{"compound": "Zn5In2Se8", "space_group": "I-4m2", "method": "DFT (PBEsol)", "effective mass of electrons [m_e]": 0.10}
{"compound": "Pb3As2O8", "space_group": "C2/m", "method": "rev-vdW-DF2", "remark": "doubtful: it relaxed to a cell whose proportions differ from the given one's by over 8%", "effective mass of electrons [m_e]": 1.06}
{"compound": "ZrTiPd2Si2", "space_group": "R3m", "system": "+1.6% equibiaxial strain in (11-20)", "method": "r2SCAN meta-GGA", "remark": "doubtful", "effective mass of electrons [m_e]": 1.05}
{"compound": "keatite (SiO2)", "space_group": "P43212", "system": "shear strain of +3.6% between the [001] and [110] directions", "method": "DFT (PBEsol)", "effective mass of electrons [m_e]": 0.53, "observed": "SiO2 (amorphous): electron mass = 0.5 m_e (film, tunnelling effective mass, thermally grown thin oxide, Fowler-Nordheim tunnelling)"}